{"formula": "H at an interstitial site of a-InGaSnZnO (In:Ga:Sn:Zn = 2:1:1:2)", "case": "3 sites averaged, each with 2 Zn about it, Fermi level at EC, relative to ½H2", "xc": "HSE", "remark": "a learned potential made the glass; not checked against measurements", "E_form at charge -1 (only hydride sites included at charge -1) [eV]": 1.51}
{"formula": "adsorbed SiH3 on the mixed Ru/Si-terminated (110) surface of CsCl-type RuSi with a precoverage of 7.2 Cl atoms per nm²", "case": "slab cell with a surface area of 0.97 nm²", "xc": "rev-vdW-DF2", "remark": "this method missed its lab check on clean surfaces", "formation energy ΔEf with respect to gaseous SiH4 and H2 [eV]": -0.81, "E_ads − E_ads(clean surface), positive if weaker [eV]": 0.53}